Simulation summary

Ca2RhPd3Ge4 (P-4m2) by PET-OMat-S (machine-learned potential) -> C44 32.46 GPa, ν_H 0.368